First-principles data

Ag₂KSbSe₄ (I4̄2m, No. 121), +1% biaxial strain parallel to (100) by r2SCAN meta-GGA => lowest zone-centre optic mode frequency (negative when imaginary) 28.98 cm-1
BaSrCa2P2O (I4mm), +0.5% uniaxial strain along [001] by DFT (PBEsol) => lowest zone-centre optic mode frequency (negative when imaginary) 80.29 cm-1
AuAgBeGeS₄ (I4̄, No. 82) by PET-MAD-S 1.6 (machine-learned potential) => lowest zone-centre optic mode frequency (negative when imaginary) -54.14 cm-1
Pt₉NiMn₂ (P3̄m1, No. 164), +0.8% biaxial strain parallel to (0001) by DFT (PBEsol) => lowest zone-centre optic mode frequency (negative when imaginary) 74.97 cm-1
Cu₂MgB₂ (I4/mmm, No. 139) by MACE-MPA-0 (machine-learned potential) => lowest zone-centre optic mode frequency (negative when imaginary) 125.0 cm-1
Co₂Mo (Cmcm, No. 63) by r2SCAN meta-GGA => lowest zone-centre optic mode frequency (negative when imaginary) 123.0 cm-1
ordered In₀.₂Ga₀.₆Al₀.₂As₀.₄Sb₀.₆ (Cm, No. 8), under 4.5 GPa by HSE06 hybrid DFT => lowest zone-centre optic mode frequency (negative when imaginary) 38.61 cm-1
GaYH₆ (R3̄m, No. 166) by vdW-DF2 => lowest zone-centre optic mode frequency (negative when imaginary) -718.1 cm-1
ordered GaTe₀.₇₅Se₀.₂₅ (Pm, No. 6), +4.5% shear, axes [100] and [010] by DFT-LDA => lowest zone-centre optic mode frequency (negative when imaginary) 46.99 cm-1
ScIr2Ga (Fm-3m), +2% biaxial strain in the (110) plane, other dimensions held by r2SCAN meta-GGA => lowest zone-centre optic mode frequency (negative when imaginary) 139.8 cm-1
MgHg3SSe2Te (Cm) by DFT (PBEsol) => lowest zone-centre optic mode frequency (negative when imaginary) 23.59 cm-1
LuAg₃Br₆ (R3, No. 146) by SevenNet-l3i5 (machine-learned potential) => lowest zone-centre optic mode frequency (negative when imaginary) 29.81 cm-1
Zn₂AuTi (Fm3̄m, No. 225) by MACE-MPA-0 (machine-learned potential) => lowest zone-centre optic mode frequency (negative when imaginary) 113.5 cm-1
InCd₂KSe₄ (I4̄2m, No. 121) by r2SCAN+D3(BJ)-ATM (remark: doubtful: it relaxed to a cell whose proportions differ from the given one's by over 8%) => lowest zone-centre optic mode frequency (negative when imaginary) 41.50 cm-1, average high-frequency dielectric constant 6.258, long-wavelength index of refraction (isotropic average) 2.502
TiZr₂Te₆ (R3̄, No. 148) by r2SCAN+rVV10 => lowest zone-centre optic mode frequency (negative when imaginary) 67.92 cm-1
BaCaN4 (C2), -3% biaxial strain in the (001) plane, other dimensions held by DFT (PBEsol) => lowest zone-centre optic mode frequency (negative when imaginary) 135.2 cm-1
YRb₂CsI₆ (R3, No. 146) by PET-MAD-S 1.6+D3(BJ) (machine-learned potential) => lowest zone-centre optic mode frequency (negative when imaginary) 25.16 cm-1
NbLu₂KO₆ (R3, No. 146) by DFT (PBEsol) => lowest zone-centre optic mode frequency (negative when imaginary) 96.94 cm-1, average high-frequency dielectric constant 4.272, long-wavelength index of refraction (isotropic average) 2.067, Δn (n_e − n_o) -0.058
Ge₂HfN₄ (R3m, No. 160) by DFT (PBEsol) => lowest zone-centre optic mode frequency (negative when imaginary) 86.65 cm-1, average lattice thermal conductivity at 300 K 4.633 W/(m K), lattice thermal conductivity perpendicular to the c axis at 300 K 4.672 W/(m K), c-axis phonon thermal conductivity κ_ph at T = 300 K 4.556 W/(m K), isotopically pure lattice thermal conductivity κ_pure at 300 K, averaged over x, y and z 4.657 W/(m K)
silver sesquioxide (Fdd2, No. 43), -1.5% uniaxial strain parallel to [001] by SevenNet-l3i5+D3(BJ) (machine-learned potential) => lowest zone-centre optic mode frequency (negative when imaginary) 91.11 cm-1
In2Pd3Zn (P4/mmm) by SevenNet-0 (machine-learned potential) => lowest zone-centre optic mode frequency (negative when imaginary) 57.10 cm-1
K2Mg2Si2O7 (P-31m), at 1.5 GPa by HSE06 hybrid DFT => lowest zone-centre optic mode frequency (negative when imaginary) 133.7 cm-1
MgLa2Y (P4mm), +1.6% biaxial strain in the (001) plane by MACE-MPA-0 (machine-learned potential) => lowest zone-centre optic mode frequency (negative when imaginary) 59.60 cm-1
Co₂Ni₂GePb (P4mm, No. 99) by MACE-MPA-0 (machine-learned potential) => lowest zone-centre optic mode frequency (negative when imaginary) 52.31 cm-1
Mg2Cd3Se3Te2 (R3m) by HSE06 hybrid DFT => lowest zone-centre optic mode frequency (negative when imaginary) 24.23 cm-1
ZnMg₃RbPAs₂ (Pmm2, No. 25) by DFT (PBEsol) => lowest zone-centre optic mode frequency (negative when imaginary) 21.92 cm-1
ordered In₀.₂₅Ga₀.₇₅P₀.₇₅Sb₀.₂₅ (P3m1, No. 156), -0.8% biaxial strain parallel to (112̄0) by r2SCAN meta-GGA => lowest zone-centre optic mode frequency (negative when imaginary) 43.70 cm-1
Bi₃AgO₆ (P2/m, No. 10) by r2SCAN meta-GGA => lowest zone-centre optic mode frequency (negative when imaginary) 31.34 cm-1
ThLiNSe (R3̄m, No. 166), +2.25% shear, axes [112̄0] and [11̄00] by DFT (PBEsol) => lowest zone-centre optic mode frequency (negative when imaginary) 82.18 cm-1
distrontium stannate (Cmce, No. 64) by DFT (PBEsol) => lowest zone-centre optic mode frequency (negative when imaginary) -29.26 cm-1
Ag3SbO4 (P-43n), -2% uniaxial strain along [110] by DFT (PBEsol) => lowest zone-centre optic mode frequency (negative when imaginary) -31.08 cm-1
AgPN₂ (I4̄2d, No. 122), under 8 GPa by r2SCAN meta-GGA => lowest zone-centre optic mode frequency (negative when imaginary) 103.6 cm-1, average high-frequency dielectric constant 5.495, long-wavelength index of refraction (isotropic average) 2.344, Δn (n_e − n_o) -0.060